Calculated properties

Q: What does r2SCAN give for neutral Nb_Ta in TaNbRu₅Co (P4/mmm, tetragonal) (supercell size: 32 atoms)?
A: The density of states within about 0.4 eV of the Fermi energy is 1.060 states/eV per atom.

Q: What does HSE03 give for neutral V_Zr in ZrTa₂AlC₂ (P6₃/mmc, hexagonal) (supercell size: 48 atoms) (remark: doubtful: the average over energy may be far from the value at the Fermi level itself, and can even change the other way)?
A: The density of states within about 0.4 eV of the Fermi energy is 0.241 states/eV per atom.

Task: estimate the optB88-vdW result for HfSnS₂Te₂ (P3m1, trigonal).
Answer: density of states within about 0.4 eV of the Fermi energy 0.281 states/eV per atom

Task: estimate the r2SCAN result for Mg_Ca (17-fold site) in CaSi₃ (I4/mmm, tetragonal) (1 in every 16 substituted).
Answer: density of states within about 0.4 eV of the Fermi energy 0.323 states/eV per atom

Task: estimate the rev-vdW-DF2 result for NbW₃Mo₆ (P2₁/m, monoclinic).
Answer: density of states within about 0.4 eV of the Fermi energy 0.532 states/eV per atom

Task: estimate the r²SCAN+SOC result for Zr_Y (next to 3 P and 3 Te) in Y₈P₃Te₄Se (R-3m, rhombohedral) (1 in every 16 substituted).
Answer: density of states within about 0.4 eV of the Fermi energy 0.363 states/eV per atom

Task: estimate the LDA result for Ga_Al in Y₃AlN (Pm-3m, cubic) (1 in every 7 substituted).
Answer: density of states within about 0.4 eV of the Fermi energy 0.386 states/eV per atom

Q: What does HISS+SOC give for InGaAlTe4 (I-4)?
A: The density of states within about 0.4 eV of the Fermi energy is 0.240 states/eV per atom.

Q: What does LDA give for neutral Cu_Si in TiCuGeSi (P4/nmm, tetragonal) (supercell size: 32 atoms)?
A: The density of states within about 0.4 eV of the Fermi energy is 0.485 states/eV per atom.

Q: What does PBEsol give for Lu_Y in Y₂Pt₃CuGa₄ (C222, orthorhombic) (1 in every 6 substituted)?
A: The density of states within about 0.4 eV of the Fermi energy is 0.516 states/eV per atom.

Q: What does PBEsol give for a neutral Co-on-Sc antisite in ScZrCoGe2 (C2/m) (30-atom cell)?
A: The density of states within about 0.4 eV of the Fermi energy is 0.672 states/eV per atom, the spin polarization near the Fermi level is -6.04 %, the net μ_spin per cell is 1.798 μB and the maximum atom-resolved spin moment is 1.354 μB.

Q: What does HSE06 give for Al_Ge in Sc₁₀Ge₃Te₃ (P31m, trigonal) (1 in every 9 substituted)?
A: The density of states within about 0.4 eV of the Fermi energy is 0.593 states/eV per atom.